Compound & Symmetry & System & Theory & Theoretical VBM–CBM gap [eV] \\
\hline
Zn$_3$STe$_2$ & C222 & (001) in-plane biaxial strain of -0.75% & HSE06 hybrid DFT & 1.20 \\